First-principles data

Q: What does ωB97M-V//ωB97X-D3(BJ) give for the product complex in the Ta(CH2)(CH3)2Cl2 + NH3 abstraction channel of the gas-phase Ta(CH3)3Cl2 + NH2 reaction (doublet state) (remark: not checked against measurements)?
A: The enthalpy relative to the separated reactants at 298 K is -88.7 kJ mol⁻¹.

Task: estimate the PW6B95-D3(BJ)//ωB97X-D3(BJ) result for the post-reactive complex in the gas-phase reaction of WOF4 with HBr to give WOBrF3 and HF (in the singlet electronic state) (remark: not checked against measurements).
Answer: enthalpy relative to the separated reactants at 298 K -8.0 kJ mol⁻¹

Q: What does PW6B95-D3(BJ)//ωB97X-D3(BJ) give for the Nb(CH3O)F4···CH3OH precursor complex on the gas-phase protolysis pathway to Nb(CH3O)2F3 + HF (in the singlet electronic state) (remark: not checked against measurements)?
A: The enthalpy relative to the separated reactants at 298 K is -86.4 kJ mol⁻¹.

Q: What does PBE0-D3(BJ)//ωB97X-D3(BJ) give for the post-reactive complex in the gas-phase reaction of WOF3I with HI to give WOF2I2 and HF (in the singlet electronic state) (remark: not checked against measurements)?
A: The enthalpy relative to the separated reactants at 298 K is -7.5 kJ mol⁻¹.

Q: What does ωB97M-V//ωB97X-D3(BJ) give for the reactant complex of the gas-phase ligand exchange Co(tmeda)Cl2 + Al(C2H5)3 → Co(tmeda)(C2H5)Cl + Al(C2H5)2Cl (quartet; tmeda: tetramethylethylenediamine) (remark: not checked against measurements)?
A: The enthalpy relative to the separated reactants at 298 K is -82.2 kJ mol⁻¹.

Task: estimate the PW6B95-D3(BJ)//ωB97X-D3(BJ) result for the reactant complex of the gas-phase reaction MoO2(acac)2 + cyclo[NHSiH2NHSiH2] → MoO(cyclo[NSiH2NHSiH2])(acac)2(OH) (singlet; second reactant: a molecular model of a silazane ring of two Si; surface modeled: silicon nitride; acac: acetylacetonate) (remark: not checked against measurements; a structure keeps a stray imaginary mode).
Answer: enthalpy relative to the separated reactants at 298 K -35.6 kJ mol⁻¹

Q: What does r²SCAN-D4//ωB97X-D3(BJ) give for the reactant complex of the gas-phase ligand exchange Cu(dmap)2 + SiH2Cl2 → CuH(dmap) + SiHCl2OCH(CH2N(CH3)2)(CH3) (doublet; dmap: 1-dimethylamino-2-propoxide) (remark: not checked against measurements)?
A: The enthalpy relative to the separated reactants at 298 K is -58.9 kJ mol⁻¹.

Q: What does PBE0-D3(BJ)//ωB97X-D3(BJ) give for the reactant complex of the gas-phase protolysis NiCp2 + CH3C(O)OH → Ni(CH3C(O)O)Cp + CpH (spin multiplicity 3) (remark: not checked against measurements)?
A: The enthalpy relative to the separated reactants at 298 K is -17.9 kJ mol⁻¹.

Task: estimate the ωB97M-V//ωB97X-D3(BJ) result for the post-reactive complex in the gas-phase reaction of Hf(CH3O)4 with CH3SH to give Hf(CH3O)3(CH3S) and CH3OH (in the singlet electronic state) (remark: not checked against measurements).
Answer: enthalpy relative to the separated reactants at 298 K -14.0 kJ mol⁻¹

Task: estimate the PBE0-D3(BJ)//ωB97X-D3(BJ) result for the reactant complex of the gas-phase abstraction Cu(iPr-amd) + NH2 → Cu(CH3CH(CH3)NC(CH2)NCH(CH3)CH3) + NH3 (doublet; iPr-amd: N,N'-diisopropylacetamidinate) (remark: not checked against measurements).
Answer: enthalpy relative to the separated reactants at 298 K -243.7 kJ mol⁻¹

Q: What does PBE0-D3(BJ)//ωB97X-D3(BJ) give for the pre-reactive complex for gas-phase ligand exchange between AlHF2 and BH3 to form AlH2F and BH2F (in the singlet electronic state) (remark: not checked against measurements)?
A: The enthalpy relative to the separated reactants at 298 K is -163.5 kJ mol⁻¹.

Task: estimate the PBE0-D3(BJ)//ωB97X-D3(BJ) result for the IrCl(CO)3···CH3 pre-reaction complex for gas-phase abstraction leading to Ir(CO)3 + CH3Cl (doublet state) (remark: not checked against measurements; strong spin-orbit coupling is left out).
Answer: enthalpy relative to the separated reactants at 298 K -83.2 kJ mol⁻¹

Task: estimate the r²SCAN-D4//ωB97X-D3(BJ) result for the pre-reactive complex for gas-phase ligand exchange between ReF6 and Al(C2H5)3 to form Re(C2H5)F5 and Al(C2H5)2F (doublet state) (remark: not checked against measurements; strong spin-orbit coupling is left out).
Answer: enthalpy relative to the separated reactants at 298 K -50.1 kJ mol⁻¹

Q: What does PBE0-D3(BJ)//ωB97X-D3(BJ) give for the Nb(OH)2Cl3···H2O precursor complex on the gas-phase protolysis pathway to Nb(OH)3Cl2 + HCl (in the singlet electronic state) (remark: not checked against measurements)?
A: The enthalpy relative to the separated reactants at 298 K is -59.1 kJ mol⁻¹.

Task: estimate the r²SCAN-D4//ωB97X-D3(BJ) result for the pre-reaction complex of the gas-phase protonolysis Mo(N(CH3)2)4 + N2H4 → Mo(N(CH3)2)3(NH2NH) + HN(CH3)2 (in the singlet electronic state) (remark: not checked against measurements).
Answer: enthalpy relative to the separated reactants at 298 K -18.5 kJ mol⁻¹

Task: estimate the r²SCAN-D4//ωB97X-D3(BJ) result for the TaH(CH3O)4···CH3OSiH2SiH3 product complex formed by gas-phase ligand exchange between Ta(CH3O)5 and Si2H6 (in the singlet electronic state) (remark: not checked against measurements).
Answer: enthalpy relative to the separated reactants at 298 K 4.1 kJ mol⁻¹

Task: estimate the ωB97M-V//ωB97X-D3(BJ) result for the product complex of the gas-phase protolysis Sc(Me-amd)3 + H2O2 → Sc(Me-amd)2(OOH) + HMe-amd (singlet; HMe-amd: N,N'-dimethylacetamidine, Me-amd: N,N'-dimethylacetamidinate) (remark: not checked against measurements).
Answer: enthalpy relative to the separated reactants at 298 K -118.6 kJ mol⁻¹

Task: estimate the PBE0-D3(BJ)//ωB97X-D3(BJ) result for the reactant complex of the gas-phase abstraction Ga(C2H5)3 + F → Ga(C2H4)(C2H5)2 + HF (doublet) (remark: not checked against measurements).
Answer: enthalpy relative to the separated reactants at 298 K -307.8 kJ mol⁻¹

Q: What does r²SCAN-D4//ωB97X-D3(BJ) give for the product complex of the gas-phase protolysis Pt(CH2CHCH2)2 + CH3CH2OH → Pt(CH2CHCH2)(CH3CH2O) + CH3CHCH2 (singlet) (remark: not checked against measurements)?
A: The enthalpy relative to the separated reactants at 298 K is -26.4 kJ mol⁻¹.

Q: What does r²SCAN-D4//ωB97X-D3(BJ) give for the reactant complex of the gas-phase ligand exchange MoCp2Cl2 + AlCl3 → MoCpCl3 + AlCpCl2 (in the singlet electronic state) (remark: not checked against measurements; spin-contaminated)?
A: The enthalpy relative to the separated reactants at 298 K is -148.2 kJ mol⁻¹.

Task: estimate the PW6B95-D3(BJ)//ωB97X-D3(BJ) result for the InH2(CH3)···BH2CH3 product complex formed by gas-phase ligand exchange between InH(CH3)2 and BH3 (in the singlet electronic state) (remark: not checked against measurements).
Answer: enthalpy relative to the separated reactants at 298 K -149.7 kJ mol⁻¹

Task: estimate the ωB97M-V//ωB97X-D3(BJ) result for the reactant complex of the gas-phase oxidative addition CuCp + HCl → CuHCpCl (singlet) (remark: not checked against measurements).
Answer: enthalpy relative to the separated reactants at 298 K -62.6 kJ mol⁻¹

Q: What does PW6B95-D3(BJ)//ωB97X-D3(BJ) give for the pre-reactive complex for gas-phase ligand exchange between ReCl5 and SiH3N(CH3)2 to give Re(N(CH3)2)Cl4 and SiH3Cl (spin multiplicity 3) (remark: not checked against measurements; strong spin-orbit coupling is left out)?
A: The enthalpy relative to the separated reactants at 298 K is -76.7 kJ mol⁻¹.

Q: What does r²SCAN-D4//ωB97X-D3(BJ) give for the WO2(OH)Cl···H2O precursor complex on the gas-phase protolysis pathway to WO2(OH)2 + HCl (in the singlet electronic state) (remark: not checked against measurements)?
A: The enthalpy relative to the separated reactants at 298 K is -43.4 kJ mol⁻¹.